Si on Ru's site in amorphous Ru46W28N26, mean over sites by r2SCAN (remark: not checked against measurements; a learned potential made the glass; only 2 sites gave a value; sites were chosen for an easy hop of the host's atom) → activation barrier for a jump into an adjacent vacant Ru site 0.57 eV
substitutional Mg on the Ru site in amorphous Ru₅₀Zr₅₀, site average by RPBE on r²SCAN geometries (remark: not checked against measurements; a learned potential made the glass; some hops end in hardly any well; sites were chosen for an easy hop of the host's atom) → activation barrier for a jump into an adjacent vacant Ru site 0.61 eV
substitutional V on the Ru site in amorphous Ru₅₀Zr₅₀, site average by r2SCAN (remark: not checked against measurements; a learned potential made the glass; some hops end in hardly any well; sites were chosen for an easy hop of the host's atom) → activation barrier for a jump into an adjacent vacant Ru site 1.13 eV
substitutional Bi on the Ru site in amorphous Ru₇₂B₂₈, site average by PBEsol on r²SCAN geometries (remark: not checked against measurements; a learned potential made the glass; other atoms move most in some hops; some hops end in hardly any well; only 1 site gave a value; sites were chosen for an easy hop of the host's atom) → activation barrier for a jump into an adjacent vacant Ru site 0.15 eV